Ti3Mn2 (I4/mmm), u: 5.4, double counting: fixed, bands: r2scan, kelvin: 600 | r2SCAN+DMFT at 600 K with U = 5.4 eV and a fixed double counting | relative DMFT spectral weight of the magnetic ions at the poorer gap edge (taken as 0 for no gap or a gap set by a wide band) 0.00 %
AuGaSiO5 (P2_1/m) | r2SCAN | volumetric mass density 6.40 g cm⁻³ | decomposition energy (negative if stable) 217 meV per atom | cohesive energy 4.75 eV/atom
Sr5VSb4 (Cmc21) | r2SCAN (remark: the magnetic order is undecided) | total magnetic moment per atom 0.3 μ_B/atom
Y2TiN2 (I4/mmm) | r2SCAN | formation enthalpy -1.5 eV/atom
BaFe4O7 (Pmmn) | r2SCAN+U | calculated direct band gap 2.43 eV
LuIrO4 (P2_1/c) | r2SCAN | volumetric mass density 10.23 g cm⁻³ | decomposition energy (negative if stable) 51 meV per atom | cohesive energy 5.85 eV/atom
Ca2FeGaO5 (Ima2) | HSE06 | calculated Eg 3.3 eV
MnRuSi (30-32) (P-62m) | r2SCAN | surface energy σ 2.1 J/m2
double perovskite Ca2ScSbO6 | DD-r2SCANH with spin-orbit coupling | calculated Eg 7.1 eV
Au5BO4 (P2_1/c) | r2SCAN | volume per atom 15 Å³ per atom
Rh40Be19Si21 (I4/m) | r2SCAN | decomposition energy (negative if stable) 36 meV per atom | cohesive energy 5.67 eV/atom
α-dimagnesium diphosphate (P2_1/c) | HSE06 | calculated direct band gap 7.33 eV
Cu3GaTe4 (I-42m) | r2SCAN+rVV10 | volume per atom 26 Å³ per atom
Ca3MnC (Pmmm) | r2SCAN | total magnetic moment per atom 0.0 μ_B/atom
Ce2Co3P2N2 (P4/nmm) | r2SCAN+rVV10 | formation enthalpy -1.2 eV/atom
BaAl2Ge (P2_1/m) | r2SCAN | volumetric mass density 4.39 g cm⁻³ | decomposition energy (negative if stable) 48 meV per atom | cohesive energy 3.68 eV/atom | density of states at the Fermi level 0.28 per eV per atom
Mn2RhCu4 (Cmmm) | r2SCAN | volumetric mass density 8.80 g cm⁻³ | decomposition energy (negative if stable) 53 meV per atom | cohesive energy 4.06 eV/atom | density of states at the Fermi level 0.33 per eV per atom
TiTaS6 (P-1) | r2SCAN | bulk modulus 32 GPa
NiPd4Cu3 (Im-3m) | r2SCAN | shear elastic modulus 52 GPa | E 142 GPa
FeSiP3O11 (R-3c), (11-26) surface | r2SCAN+U (remark: may be polar) | surface energy σ 1.4 J/m2
NaLi6La4V8O24 (Pmm2), (11-1) surface | r2SCAN | surface energy σ 1.2 J/m2
beryllium silicon nitride (Pmc2_1) | r2SCAN | formation enthalpy -1.4 eV/atom
manganese(II) selenite (Pnma) | r2SCAN+U | volumetric mass density 4.87 g cm⁻³ | decomposition energy (negative if stable) 10 meV per atom
Sc2CrMoN5 (P3m1) | r2SCAN | formation enthalpy -1.3 eV/atom